Simulation summary

At the PBE level, face-centered cubic iridium (+3% biaxial (001) strain at constant perpendicular cell length) shows a ρ_0λ within the basal plane of 3.763 10⁻¹⁶ Ω m², a c-axis resistivity–mean free path product of 4.023 10⁻¹⁶ Ω m², a strain energy E_s of 59.30 meV/atom and an average in-plane stress (σ_xx + σ_yy)/2 (tensile > 0) of 19.36 GPa.
At the r2SCAN level, hexagonal niobium diboride (uniaxial strain ε = +0.5% along [0001]) shows a ρ_0λ within the basal plane of 6.029 10⁻¹⁶ Ω m², a c-axis resistivity–mean free path product of 5.959 10⁻¹⁶ Ω m², a strain energy E_s of 0.209 meV/atom and a σ (uniaxial, tension positive) of 1.660 GPa.